Calculations on CaNdNiTaO6 (P-1) with r2SCAN+U (remark: 4f moments left out) yield a maximum local magnetic moment of 1.71 μB, a magnetisation μ_0M of 0.00 T and a ferromagnetic stabilization energy relative to the lowest competing magnetic order of -6 meV per magnetic atom.